First-principles data

Crystal  Method  Remark  0 K thermochemical threshold energy [eV]
gas-phase ion-pair formation e⁻ + ScCl3(OMe2) → ScCl3⁻ + Me2O⁺ + e⁻  CCSD(T)//ωB97X-D3(BJ)  not checked against measurements  9.83